Simulation summary

unsupported 6-cation-layer ZrO2 (101) slab cleaved from the tetragonal P42/nmc phase, indexed on a 3.6 × 3.6 × 5.2 Å cell, with 2 H2O taken up on each face, doped with 1 Sr for Zr and 1 O vacancy per 45 Å² cell, dopants in the outermost cation layer by LDA on r2SCAN+rVV10 geometries (remark: the same calculation in r2SCAN+rVV10 missed its lab check; includes a rearrangement of a face with the dopants in the middle) => segregation energy from the film center, negative if favorable -1.939 eV per Sr